LC-ωPBE-D3(BJ)/SMD//B3LYP-D4 gives the aqueous cleavage of the Ge-Ge bond of GeH(GeH3)(OH)-GeH3 (a cluster model of germanium) by water (helped by NH3) (3 further explicit waters, etchant at 1 mol/L, associative path) (remark: this method missed its lab check; ωB97M-V's barriers for Ge and SiGe are far above those from measured etch rates) an activation free energy at 25 °C (largest rise from the reactants or any earlier minimum) of 118.1 kJ/mol and a log10(k_Eyring/s⁻¹) per bond at 25 °C with 1 mol/L etchant of -7.9.
rev-vdW-DF2 gives the reaction Ir(C2H4)2(Cp)* → Ir(C2H4)(Cp)* + C2H4* on Ir(211) (remark: this method missed its lab check; an adsorbate's ring lies on the surface, and has nearly left its metal; it probably has a faster way to split; only an estimate, as no saddle converged; further bonds break past the saddle) a transition-state energy relative to the adsorbed reactant of 0.29 eV.